Simulation summary

crystal, space group, case, theory, remark, result
low-density a-InGaZnO4 (ρ = 5.24 g/cm³), -, "O atom (neighbours Zn at 1.94 Å (which has 4 O), Zn at 1.96 Å (4 O), In at 2.00 Å (4 O); 3.72 Å from the defect) at an O vacancy (charge 0; the missing O was bonded to 1 In, 1 Ga and 1 Zn; nearest metals Zn at 1.7 Å, In at 1.7 Å, Ga at 2.8 Å, In at 3.1 Å and Ga at 3.3 Å)", r2SCAN with a full core hole, such values missed their lab check; a learned potential made the glass, "O K-edge XAS onset shift vs. the same atom in the defect-free structure -0.59 eV; O K-edge XANES centroid shift (same atom, with defect minus without) 0.21 eV"
"gas-phase dissociative attachment (e + NI3 → I + NI2⁻, anion made up of weakly associated fragments)", -, -, ωB97M-V//ωB97X-D3(BJ), not checked against measurements, 0 K thermochemical threshold energy -1.46 eV
dissociative electron attachment to gas-phase PCl yielding Cl⁻ and P, -, -, PBE0-D3(BJ)//ωB97X-D3(BJ), not checked against measurements, 0 K thermochemical threshold energy -0.05 eV
Y-substituted wurtzite Al0.67Sc0.33N (16.7% cation-site substitution), -, "(0001) film, +1% epitaxial strain, one Al24Sc16Y8N48 SQS supercell", DFT (r2SCAN), the same calculation in r2SCAN+rVV10 missed its lab check, ion-clamped dielectric constant perpendicular to c 5.40; ε∞ parallel to c 5.62
4H-SiC, P63mc, "N on C's site next to a vacancy of Si, 4H polytype, charge 0, spin 3/2, on the hexagonal site of C and the quasi-cubic site of Si, about Cs symmetry, nucleus: C with 4 Si at 1.87 to 1.90 Å, 2.9 Å from the atom with the most spin, mean of 2 alike", hybrid DFT (HSE06), a state with opposed spins is lower; not HSE06's ground state, ¹³C hyperfine tensor eigenvalue with the smallest absolute value 4.82 MHz; middle principal component of the carbon-13 HFC tensor (ordered by magnitude) 4.91 MHz; principal ¹³C hyperfine coupling constant of largest magnitude 10.4 MHz; core contribution to A_iso(¹³C) -1.82 MHz
α-cristobalite SiO2(101) with 4.9 single silanols per nm², -, "reaction O-SiH(NMe2)2* + NH3 → O-SiH(NH2)(NMe2)* + HNMe2 (co-reactant's ligand exchange; following O-H* + SiH(NMe2)3 → O-SiH(NMe2)2* + HNMe2; the grafted Si is bonded to one O of the surface), 1.63 nm² cell", HSE06-D3(BJ)//r2SCAN+rVV10, r2SCAN+rVV10 missed its lab check on barriers; a higher saddle may lie on the way; the saddle covers only a later part of the step; the saddle may be that of another motion, "surface reaction barrier from the adsorbed reactant, E_act 0.70 eV; ETS relative to separated reactants -0.01 eV; barrier for the back reaction of the adsorbed products 0.54 eV; overall activation energy, largest rise from any state to a later one, with desorption included 0.93 eV"
(-111)-oriented monoclinic HfO2 after surface hydroxylation (2.3 × 10¹⁴ terminal and 2.3 × 10¹⁴ bridging OH groups/cm²), -, "Br atom (in Br3Hf; bonded to Hf) of the adsorbed product of the step O-H* + HfBr4 → O-HfBr3* + HBr, coverage = 0.76/nm2", r2SCAN on r2SCAN+rVV10 geometries, the product may have lower forms, "Bader charge on Br in the ground state -0.61 e; Bader atomic charge q(Br) in the core-hole final state, hole charge counted 0.12 e; core-hole-induced increase in the adsorbate's Bader electron count (overestimates CT) 0.22"
AsF3 + F channel of gas-phase AsF4 dissociation, -, -, CCSD(T)//ωB97X-D3(BJ), not checked against measurements, bond dissociation energy at 0 K 1.45 eV